Calculated properties

We ran TASK on a near-interface V_O–H complex for SiO2 on strain-relaxed Si0.25Ge0.75(001) (z = 0.0 Å into amorphous SiO2, with z = 0 at interface 1) (remark: one site in one model; shallow levels aren't counted) and found that its q(EF = E_VBM), Si0.25Ge0.75 is 1 e and its lowest-energy charge state with the Fermi level at the Si0.25Ge0.75 CBM is -1 e.